Simulation summary

Al(CH3)3F* dissociation to Al(CH3)3* + F* at the (321) surface of molybdenum by harmonic transition-state theory on optB88-vdW//rev-vdW-DF2 (remark: the same calculation in rev-vdW-DF2 missed its lab check on barriers; a bond is so stretched that an adsorbate may be little more than its pieces; only an estimate, as no saddle converged) => lg(k_fwd/s⁻¹) at 200 °C 9.5, lg(k_fwd/s⁻¹) at 300 °C 10.2, lg(k_fwd/s⁻¹) at 400 °C 10.7
RuO(OH)* dissociation to RuO2* + H* at the (10-15) surface of ruthenium by harmonic transition-state theory on optB88-vdW//rev-vdW-DF2 (remark: the same calculation in rev-vdW-DF2 missed its lab check on barriers) => lg(k_fwd/s⁻¹) at 200 °C 6.1, lg(k_fwd/s⁻¹) at 300 °C 7.4, lg(k_fwd/s⁻¹) at 400 °C 8.2, lg(k_rev/s⁻¹) at 300 °C, site-normalised, unit coverages 4.0